Computed values

formula & symmetry & case & functional & remark & isotropic ⁸⁹Y hyperfine coupling a [MHz] & axial ⁸⁹Y hyperfine coupling b (A∥ = a + 2b) [MHz] \\
\hline
cubic Y2O3 & Ia-3 & Al on Y's site next to Al on Y's site, charge +1, spin 1/2, on the Y site with 6 O at a mean 2.28 Å and the Y site with 6 O at a mean 2.28 Å, about C1 symmetry, nucleus: Y with 6 O at 2.21 to 2.50 Å, 2.5 Å from the atom with the most spin, mean of 2 alike & PBEsol on HSE06 geometries & a lower, rearranged state exists; the isotropic part lacks core polarization & 4.00 & 0.13 \\